Simulation summary

Within optB88-vdW, orthorhombic IrCuGe2 [Pnnm] is found to have a density of states within about 0.2 eV of the Fermi level of 0.364 states/eV per atom.